Calculated properties

At the rev-vdW-DF2 level, the band of the O-H stretch of OH bonded to Ru and Si (one mode per cell) at the reacting site after the step O-H* + Ru(EtCp)(dmpd) → O-Ru(EtCp)* + Hdmpd (dmpd = 2,4-dimethylpentadienyl) on SiO2(101) (α-cristobalite, 4.9 single silanols/nm²) (1.6 nm² per periodic cell) (remark: the product may have lower forms) shows a mean bond distance of the stretching bonds of 0.973 angstrom.
According to r2SCAN+rVV10, the band of the Si-Cl stretch of Cl bonded to Si (mixed with the motion of the slab's own bonds; one mode per cell) at the reacting site before the step Cl* + H* → HCl(g) (at two bonded surface atoms (Si-Cl and Si-H)) on Si(110) with adsorbed H covering the rest of the surface (1.3 nm² per periodic cell) has a mean bond distance of the stretching bonds of 2.090 angstrom, a longitudinal interatomic force constant (Cartesian IFC) of the bond of 12.7 eV/Å² and a contribution of the assigned motion to the band of 79 %.
According to r2SCAN+rVV10, the band of the antisymmetric C-H stretch of CH3 bonded to N (2 modes per cell) at the reacting site after the step N-H* + SiMe3(NMe2) → N-SiMe2(NMe2)* + CH4 on β-Si3N4(0001) with 6.0 NH2/nm² and 6.0 NH/nm² (1.5 nm² per periodic cell) (remark: the product may have lower forms) has a mean bond distance of the stretching bonds of 1.092 angstrom and a longitudinal interatomic force constant (Cartesian IFC) of the bond of 29.9 eV/Å².